L12 Ni3Si, (110) surface, spin-unpolarized | r²SCAN+rVV10 | surface energy 2.9 J/m2